Calculated properties

[r²SCAN+rVV10] tetragonal Cd7IrSb32Sn16Zn8 (P-4, tetragonal): formation enthalpy = -0.04 eV per atom
[spin-polarised G0W0@HSE06 (with r²SCAN+U's spin-orbit coupling added)] Ag2NiMnO4 (P2/m), start: HSE06: HSE06+G0W0 band gap with spin-orbit coupling = 1.83 eV, energy separation between spin-up and spin-down conduction band minima from one-shot GW on HSE06 with spin-orbit interaction = 0.00 eV, HSE06+G0W0+SOC energy of the lowest empty d level relative to the conduction band minimum = 0.00 eV
[optB86b-vdW] rhombohedral As2STe2 (R-3m, rhombohedral): exfoliation energy per unit area = 24.1 meV/Å², IP of the freestanding monolayer = 5.058 eV, total magnetic moment per area of an isolated single layer = 0 μB per nm², calculated monolayer E_g,dir − E_g = 0.14 eV, calculated E_g(monolayer) − E_g(bulk) = 0.39 eV
[r²SCAN+U+rVV10] monoclinic manganese metasilicate (C2/c, monoclinic): total magnetic moment per atom = 0.00 μB per atom
[r²SCAN+rVV10] K6PtSb2 (R-3m): formation enthalpy = -0.47 eV per atom
[the study of doping limits (r²SCAN, against HSE06's band edges)] Be2Sn2AsP3 (C2): n-type doping limit (E_CBM − E_F) = 0.11 eV, p-type dopability limit above the valence band edge = -0.18 eV
[r²SCAN+rVV10] orthorhombic Bi2S5Se (Cmcm, orthorhombic), (011)-oriented surface (remark: perhaps lowered by a distortion): specific surface energy = 0.20 J m⁻²
[r²SCAN] C15 LaMg2 (Fd-3m, cubic): formation enthalpy = -0.15 eV per atom
[r²SCAN+rVV10] Cd2ZnSe3 (Imm2): volumetric mass density = 5.56 g cm⁻³, energy relative to competing phases = 8 meV/atom, cohesive energy per atom = 2.83 eV per atom
[r²SCAN] B20 cobalt monosilicide (P213, cubic), Si self-interstitial (Si_i) (remark: with the framework broken): binding energy of a single interstitial Si atom = -6.27 eV
[r²SCAN+rVV10] Bi3GaO6 (Cmc21): cell volume per atom = 15.2 A^3/atom
[r²SCANh] orthorhombic AlCu2GaMg28O32 (Cmmm, orthorhombic): calculated electronic band gap = 2.06 eV
[r²SCAN] orthorhombic CuNTi3 (Cmcm, orthorhombic), (130)-oriented surface: workfunction = 3.94 eV
[r²SCAN+rVV10] triclinic Cd2Y13 (P-1, triclinic): bulk modulus K = 44 GPa
[r²SCAN] B2 GaNi: average energy of a set of vacancies = 0.06 eV
[r²SCAN] orthorhombic GaNiSi5Y2 (Amm2, orthorhombic): volumetric mass density = 4.59 g cm⁻³, energy relative to competing phases = 136 meV/atom, cohesive energy per atom = 4.84 eV per atom, total DOS at the Fermi energy = 0.37 per eV per atom
[r²SCAN] monoclinic BiLa2N (P21/m, monoclinic), non-spin-polarized: cell volume per atom = 27.9 A^3/atom
[r²SCAN+rVV10] orthorhombic BaRhSb2 (Cmcm, orthorhombic): formation enthalpy = -0.89 eV per atom
[the study of adsorption in HSE06 (starting from r²SCAN+rVV10's structures)] rhombohedral BiCuP2S6 (R-3, rhombohedral), (0001)-oriented surface: hybrid-DFT (HSE06) adsorption energy for *H = 1.27 eV
[r²SCAN] monoclinic OTi4Zn2 (C2/m, monoclinic), (001)-oriented surface: workfunction = 4.03 eV
[r²SCAN+U] columbite manganese niobate: bulk modulus K = 147 GPa
[the study of a defect (r²SCAN+rVV10, against HSE06's band edges)] orthorhombic AsInS3 (Cmc21, orthorhombic), S self-interstitial (S_i): defect formation energy (DFE) with E_F at the center of the band gap, under defect-favoring growth conditions = 0.96 eV, midgap interstitial formation energy E_form relative to the elemental phase = 0.96 eV
[r²SCAN] monoclinic Na2Al2Si3O10·3H2O (Cc, monoclinic): volumetric mass density = 2.29 g cm⁻³, energy relative to competing phases = 28 meV/atom, cohesive energy per atom = 5.16 eV per atom [measured: Na2Al2Si3O10(H2O)3 (paranatrolite): density = 2.2 g/cm³ (calculated from X-ray cell)]
[HSE06+D3] tetragonal GeHgSb2 (I-42d, tetragonal): volumetric mass density = 7.17 g cm⁻³, energy relative to competing phases = 110 meV/atom